crystal  system  theory  remark  result
Si–Ge oxidation by HO$_{2}$⁻(aq) in SiGe modeled as the SiF$_{3}$-GeH$_{3}$ cluster  3 further explicit waters, etchant at 1 mol/L, an alternative to the lowest path found, multistep oxidation  r²SCAN-D4/SMD//B3LYP-D4  this method missed its lab check; rough, as a constrained structure stands in for a saddle; ωB97M-V's barriers for Ge and SiGe are far above those from measured etch rates  ΔG‡ at 25 °C (maximum rise in G from the reactants or any prior minimum) 18.6 kJ mol⁻¹
Si–N bond cleavage by aqueous OH⁻ in the silicon nitride cluster model Si(OH)$_{3}$-NHSiF$_{3}$  3 further explicit waters, etchant at 1 mol/L, associative path  ωB97M-V/C-PCM//B3LYP-D4  this method missed its lab check; a lower path may exist; ωB97M-V's Si-N barriers are far below those from measured etch rates  ΔG‡ at 25 °C (maximum rise in G from the reactants or any prior minimum) 83.5 kJ mol⁻¹; log₁₀(k$_{TST}$/s⁻¹) per bond (25 °C, [etchant] = 1 M) -1.8
the aqueous cleavage of the B-O bond of B(OH)2-OSi(OH)3 (a cluster model of borosilicate glass) by NH2O⁻  3 further explicit waters, etchant at 1 mol/L, associative path  ωB97M-V/C-PCM//B3LYP-D4  this method missed its lab check  ΔG‡ at 25 °C (maximum rise in G from the reactants or any prior minimum) 47.2 kJ mol⁻¹; log₁₀(k$_{TST}$/s⁻¹) per bond (25 °C, [etchant] = 1 M) 4.5
aqueous SiF$_{3}$-F + H$_{3}$PO$_{4}$ reaction (Si-F cleavage)  3 further explicit waters, etchant at 1 mol/L, associative path  PBE0-D3(BJ)/SMD//B3LYP-D4  this method missed its lab check  ΔG‡ at 25 °C (maximum rise in G from the reactants or any prior minimum) 53.2 kJ mol⁻¹; log₁₀(k$_{TST}$/s⁻¹) per bond (25 °C, [etchant] = 1 M) 3.5
the aqueous oxidation of the Ga-Sb bond of GaCl2(H2O)-SbH2 (a cluster model of GaSb) by H2O2  3 further explicit waters, etchant at 1 mol/L, an alternative to the lowest path found, one-step oxidation  PBE0-D3(BJ)/SMD//B3LYP-D4  this method missed its lab check; the metal has fewer neighbors than in many solids, so may react far more easily than its film; the metal may hold too few waters; ωB97M-V's barriers on metals are below measured ones  ΔG‡ at 25 °C (maximum rise in G from the reactants or any prior minimum) 87.6 kJ mol⁻¹
the aqueous cleavage of the Ga-P bond of GaCl2(H2O)-PH2 (a cluster model of GaP) by OH⁻  3 further explicit waters, etchant at 1 mol/L, an alternative to the lowest path found, hydrolysis  ωB97M-V/SMD//B3LYP-D4  this method missed its lab check; the metal has fewer neighbors than in many solids, so may react far more easily than its film; the metal may hold too few waters; ωB97M-V's barriers on metals are below measured ones  ΔG‡ at 25 °C (maximum rise in G from the reactants or any prior minimum) 112.6 kJ mol⁻¹
SiGe etching in water (cluster Ge(SiH$_{3}$)(OH)$_{2}$-SiH$_{3}$, Ge-Si bond broken by 2 HF)  3 further explicit waters, etchant at 1 mol/L, its parts already together, an alternative to the lowest path found, associative path  r²SCAN-D4/SMD//B3LYP-D4  this method missed its lab check; ωB97M-V's barriers for Ge and SiGe are far above those from measured etch rates  ΔG‡ at 25 °C (maximum rise in G from the reactants or any prior minimum) 142.2 kJ mol⁻¹
F⁻-induced Si–N bond scission in Si(NH$_{2}$)F$_{2}$-NH$_{2}$ (a cluster representing silicon nitride) in water  3 further explicit waters, etchant at 1 mol/L, associative path  ωB97M-V/SMD//B3LYP-D4  this method missed its lab check; ωB97M-V's Si-N barriers are far below those from measured etch rates  ΔG‡ at 25 °C (maximum rise in G from the reactants or any prior minimum) 53.1 kJ mol⁻¹; log₁₀(k$_{TST}$/s⁻¹) per bond (25 °C, [etchant] = 1 M) 3.5; base-10 logarithm of the second-order rate constant per bond in L/(mol·s) from the Eyring equation at 25 °C and infinite dilution 3.5
aqueous cleavage of the Sn-O bond of Sn(CH3)(OH)2-OSn(OH)2CH3 (a cluster model of a tin-oxo resist) by HO2⁻ (keeping its O-O bond)  3 further explicit waters, etchant at 1 mol/L, a path on which the metal first binds the new group  ωB97M-V/C-PCM//B3LYP-D4  this method missed its lab check; rough, as its top isn't a saddle; the metal has fewer neighbors than in many solids, so may react far more easily than its film; the metal may hold too few waters; ωB97M-V's barriers on metals are below measured ones; forms with a further bridge, which can be much lower, were left out  ΔG‡ at 25 °C (maximum rise in G from the reactants or any prior minimum) 44.7 kJ mol⁻¹; log₁₀(k$_{TST}$/s⁻¹) per bond (25 °C, [etchant] = 1 M) 5.0
the aqueous cleavage of the B-N bond of B(OH)2-NHBH2 (a cluster model of boron nitride) by acid hydrolysis with H3O⁺  3 further explicit waters, etchant at 1 mol/L, an alternative to the lowest path found, associative path  ωB97M-V/SMD//B3LYP-D4  this method missed its lab check; probably too high, as the hydronium must stay beside the bond  ΔG‡ at 25 °C (maximum rise in G from the reactants or any prior minimum) 109.0 kJ mol⁻¹
aqueous Si–N bond cleavage by H$_{3}$PO$_{4}$ at a SiF-NH corner site of the Si$_{4}$(NH)$_{6}$ cage model of silicon nitride (other corners H-terminated)  3 further explicit waters, etchant at 1 mol/L, associative path  ωB97M-V/C-PCM//B3LYP-D4  this method missed its lab check; ωB97M-V's Si-N barriers are far below those from measured etch rates  ΔG‡ at 25 °C (maximum rise in G from the reactants or any prior minimum) 34.8 kJ mol⁻¹; log₁₀(k$_{TST}$/s⁻¹) per bond (25 °C, [etchant] = 1 M) 6.7
the aqueous cleavage of the Ge-Si bond of Ge(OSiH3)2(SiH3)-SiH3 (a cluster model of SiGe under its native oxide) by HF2⁻  3 further explicit waters, etchant at 1 mol/L, an alternative to the lowest path found, associative path  ωB97M-V/C-PCM//B3LYP-D4  this method missed its lab check; rough, as a constrained structure stands in for a saddle; ωB97M-V's barriers for Ge and SiGe are far above those from measured etch rates  ΔG‡ at 25 °C (maximum rise in G from the reactants or any prior minimum) 151.9 kJ mol⁻¹
aqueous Si–N bond cleavage in Si(NH$_{2}$)$_{2}$(OH)-NHSiH$_{3}$ (Si3N4 cluster model) by H2O with the assistance of H$_{2}$SO$_{4}$  3 further explicit waters, etchant at 1 mol/L, its parts already together, associative path  LC-ωPBE-D3(BJ)/SMD//B3LYP-D4  this method missed its lab check; probably overstates the barrier, as another protonated group would leave first; ωB97M-V's Si-N barriers are far below those from measured etch rates  ΔG‡ at 25 °C (maximum rise in G from the reactants or any prior minimum) 47.0 kJ mol⁻¹; log10(k$_{Eyring}$/s⁻¹) per bond at 25 °C with 1 mol/L pre-associated etchant 4.6
Ga–As bond cleavage in Ga(OH)$_{2}$(H$_{2}$O)-AsH$_{2}$ (a cluster model of GaAs) by H$_{3}$PO$_{4}$ in aqueous solution  2 further explicit waters, etchant at 1 mol/L, a path on which the metal first binds the new group  ωB97M-V/C-PCM//B3LYP-D4  this method missed its lab check; the metal has fewer neighbors than in many solids, so may react far more easily than its film; the metal may hold too few waters; ωB97M-V's barriers on metals are below measured ones  ΔG‡ at 25 °C (maximum rise in G from the reactants or any prior minimum) 89.8 kJ mol⁻¹; log₁₀(k$_{TST}$/s⁻¹) per bond (25 °C, [etchant] = 1 M) -2.9
cleavage of the Si(OH)$_{2}$-Si backbond by OH⁻ in water on an edge of the H-capped Si10 cage model of Si(100)  3 further explicit waters, etchant at 1 mol/L, associative path  PBE0-D3(BJ)/SMD//B3LYP-D4  this method missed its lab check  ΔG‡ at 25 °C (maximum rise in G from the reactants or any prior minimum) 67.0 kJ mol⁻¹; log₁₀(k$_{TST}$/s⁻¹) per bond (25 °C, [etchant] = 1 M) 1.1
aqueous Si(OSiH$_{3}$)(OH)$_{2}$-OSiH$_{3}$ + H$_{2}$PO$_{4}$⁻ reaction (Si–O cleavage, SiO$_{2}$ cluster model)  3 further explicit waters, etchant at 1 mol/L, associative path  LC-ωPBE-D3(BJ)/SMD//B3LYP-D4  this method missed its lab check  ΔG‡ at 25 °C (maximum rise in G from the reactants or any prior minimum) 53.9 kJ mol⁻¹; log₁₀(k$_{TST}$/s⁻¹) per bond (25 °C, [etchant] = 1 M) 3.4